Computed values

crystal; system; method; remark; Ea,rev (from separately adsorbed products) [eV]
elementary step HCHO(ad) → HCO(ad) + H(ad) on acac-modified Ru(0001) (ligand density 2.5 nm⁻²); 1.59 nm² cell, acac: acetylacetonate; r²SCAN+rVV10//rev-vdW-DF2; "the same calculation in rev-vdW-DF2 missed its lab check on clean surfaces' barriers; an adsorbed state may be short-lived"; 0.90